Computed values

Formula  Symmetry  Case  Method  Result
AlBP2  P3m1  -  HSE  calculated E_g^dir 2.119 eV
indium gallium aluminum phosphide (In₂GaAlP₄)  Cm, no. 8  -1.2% (100) biaxial strain  LDA  atomic volume 21.9 Å3/atom
Ta-V-Fe-Ga compound TaVFe₄Ga₂  I4/mmm, no. 139  -  MACE-MPA-0 (machine-learned potential)  atomic volume 12.6 Å3/atom
rubidium lithium cadmium oxide (RbLiCd₃O₄)  Cm, no. 8  -  HSE  E_f -1.21 eV per atom